DFT results

ordered W0.5Mo0.5SSe (P-6m2, #187), ε_biax = +1.2% in the (0001) plane
functional: GFN1-xTB (tight binding)
remark: doubtful: it relaxed to a cell whose proportions differ from the given one's by over 8%
min. optical phonon freq. at Γ (imag. as negative): 23.39 cm^-1

ordered Ba0.5Ca0.5RuO3 (Amm2, #38)
functional: SevenNet-0 (machine-learned potential)
min. optical phonon freq. at Γ (imag. as negative): -66.75 cm^-1

ReWV2Zr2 (C2/m, #12)
functional: PET-OMAD-S (machine-learned potential)
min. optical phonon freq. at Γ (imag. as negative): 134.6 cm^-1

In3PAsSb (Cm, #8)
functional: PET-OMat-S (machine-learned potential)
min. optical phonon freq. at Γ (imag. as negative): 46.52 cm^-1

AlSc2N3 (I4/mmm, #139), +3% strain applied along the [110] axis
functional: DFT (r2SCAN)
min. optical phonon freq. at Γ (imag. as negative): -191.0 cm^-1

TaVC2 (P4/mmm, #123)
functional: DFT (r2SCAN)
min. optical phonon freq. at Γ (imag. as negative): 202.6 cm^-1

cubic BaTiO3 (Pm-3m), -2.4% uniaxial strain along [110], other dimensions held
functional: DFT (r2SCAN)
min. optical phonon freq. at Γ (imag. as negative): -213.3 cm^-1

ordered Ti0.5Hf0.5Si2 (F222, #22)
functional: PET-OMAD-S (machine-learned potential)
min. optical phonon freq. at Γ (imag. as negative): 139.3 cm^-1

Mo2Ta (P-3m1, #164)
functional: DFT-PBE
min. optical phonon freq. at Γ (imag. as negative): 160.6 cm^-1

Ir6YCeB4 (P6/mmm, #191)
functional: MACE-MPA-0 (machine-learned potential)
min. optical phonon freq. at Γ (imag. as negative): 66.94 cm^-1

ScNbN2Br2 (P-6m2)
functional: MACE-MPA-0 (machine-learned potential)
min. optical phonon freq. at Γ (imag. as negative): 30.65 cm^-1

Zn2MgO3 (I-4m2, #119), +1% biaxial strain in (100), no Poisson relaxation
functional: DFT-PBEsol
min. optical phonon freq. at Γ (imag. as negative): 115.3 cm^-1
one-third of the trace of the high-frequency dielectric tensor: 4.270
static refractive index n(0) averaged over directions: 2.066

Si2N2O (Cmc21), +2% uniaxial strain along [010]
functional: DFT-PBE
min. optical phonon freq. at Γ (imag. as negative): 167.2 cm^-1
one-third of the trace of the high-frequency dielectric tensor: 3.361
static refractive index n(0) averaged over directions: 1.833
experiment: unstrained Si2N2O (sinoite, Cmc21): refractive index = 1.74 (at 589 nm, least principal value)

C (Fmmm, #69), under uniaxial strain of +2% in the [100] direction, other dimensions fixed
functional: rev-vdW-DF2
min. optical phonon freq. at Γ (imag. as negative): 855.4 cm^-1

ordered In0.75Ga0.25P0.25Sb0.75 (Pmm2, #25)
functional: DFT-PBE
min. optical phonon freq. at Γ (imag. as negative): 34.62 cm^-1

In2B2PSb3 (P3m1)
functional: PET-OMAD-S (machine-learned potential)
min. optical phonon freq. at Γ (imag. as negative): 30.68 cm^-1

BaSn2Bi2 (P-3m1)
functional: DFT (LDA)
min. optical phonon freq. at Γ (imag. as negative): 31.93 cm^-1

NbSiC2 (P3m1)
functional: MACE-MPA-0 (machine-learned potential)
min. optical phonon freq. at Γ (imag. as negative): 27.08 cm^-1

CuPt-ordered In0.5Ga0.5As (R3m, #160), +4.5% biaxial strain in (0001), no Poisson relaxation
functional: PET-OMat-S (machine-learned potential)
min. optical phonon freq. at Γ (imag. as negative): 48.73 cm^-1

ordered In0.75Al0.25P0.75Sb0.25 (Amm2, #38)
functional: PET-OMat-S (machine-learned potential)
min. optical phonon freq. at Γ (imag. as negative): -41.35 cm^-1

Ga4B3Sb7 (R3m)
functional: PET-OMat-S (machine-learned potential)
min. optical phonon freq. at Γ (imag. as negative): 26.16 cm^-1

hexagonal Ge2Sb2Te5 (P-3m1, #164)
functional: rVV10
min. optical phonon freq. at Γ (imag. as negative): -58.80 cm^-1

α-quartz BeF2 (P3121, #152), +1.5% biaxial strain in (0001), no Poisson relaxation
functional: MACE-MPA-0+D3(BJ) (machine-learned potential)
min. optical phonon freq. at Γ (imag. as negative): 86.04 cm^-1

ScZnInO4 (R3m)
functional: MACE-MPA-0 (machine-learned potential)
min. optical phonon freq. at Γ (imag. as negative): 52.20 cm^-1

GaS, sheet, at the lattice parameters of GaSe
functional: PBE+D3(BJ)
min. optical phonon freq. at Γ (imag. as negative): 66.68 cm^-1

NiCoSi4 (P4/mmm, #123), under an applied pressure of 6 GPa
functional: CHGNet 0.3.0 (machine-learned potential)
min. optical phonon freq. at Γ (imag. as negative): 53.33 cm^-1

GeSSe (P-3m1, #164)
functional: DFT (LDA)
min. optical phonon freq. at Γ (imag. as negative): 28.20 cm^-1

Ga2MgSb2 (R-3m, #166)
functional: MACE-MPA-0 (machine-learned potential)
min. optical phonon freq. at Γ (imag. as negative): 45.39 cm^-1

β-ZnPd (P4/mmm, #123), +2% strain applied along the [100] axis
functional: DFT-PBEsol
min. optical phonon freq. at Γ (imag. as negative): 180.6 cm^-1

GeSi11 (P3m1)
functional: DFT-PBEsol
min. optical phonon freq. at Γ (imag. as negative): 62.53 cm^-1

CaCu5-type Cu5Sr, ε_biax = -2% in the (0001) plane
functional: DFT-PBEsol
min. optical phonon freq. at Γ (imag. as negative): 83.36 cm^-1

GeSi2 (P3m1, #156), -1% strain applied along the [0001] axis
functional: PET-OMat-S (machine-learned potential)
min. optical phonon freq. at Γ (imag. as negative): 74.01 cm^-1